At the r2SCAN meta-GGA level, the (10-11) surface of corundum-type V2O3 in R-3c (6.0 Å film) shows a surface energy of 1.8 J m-2.